DFT results

Cu(hfac)(cod) adsorbed on Al-terminated θ-CuAl2(001) precovered with 3.8 CH3 per nm², 1.83 nm² cell, cod: 1,5-cyclooctadiene, hfac: hexafluoroacetylacetonate
functional: rev-vdW-DF2
remark: the surface itself rearranges; a bond is so stretched that an adsorbate may be little more than its pieces; an adsorbed state may be short-lived; it may split as it lands; the search may have missed a lower arrangement of the layer
longest intra-adsorbate C-F bond length: 1.38 Å